First-principles data

Calculations on an O atom (bonded to 1 In, 1 Ga and 1 Zn; 3.73 Å from the defect) at an O vacancy (charge 0; the missing O was bonded to 1 In and 2 Ga; nearest metals Ga at 1.8 Å, In at 1.8 Å, Ga at 2.6 Å, Ga at 3.3 Å and Ga at 3.3 Å) in amorphous In-Ga-Zn oxide (In:Ga:Zn = 1:4:1) with DFT-r2SCAN (remark: such values missed their lab check; a learned potential made the glass) yield a ¹⁷O quadrupole coupling constant (C_Q) of -3.87 MHz and an EFG tensor asymmetry of 0.83.

With DFT-r2SCAN, we obtain for an O atom (bonded to 1 In and 3 Ga; 2.51 Å from the defect) at an O vacancy with one H 2.7 Å away (charge -1; as H on metal; the missing O was bonded to 1 In and 2 Ga; the metals nearest to the vacant site are Ga at 0.8 Å, In at 2.3 Å, Ga at 2.8 Å, Ga at 3.2 Å and Ga at 3.5 Å) in amorphous indium-gallium oxide (1:2 In:Ga) (remark: such values missed their lab check; a learned potential made the glass; metals trap two of the electrons, and in HSE06 such forms are almost never as stable as charge +1) a ¹⁷O quadrupole coupling constant (C_Q) of 2.62 MHz and an EFG tensor asymmetry of 0.79.